DFT results

MgScAlO$_4$ in R3m
functional: r2SCAN+rVV10, averaged at 300 K
direction-averaged hole mass: 2.66 m_0

Lu$_2$Ni$_2$Zn in Immm
functional: r2SCAN meta-GGA
magnetization M: 0.00 μ_B/atom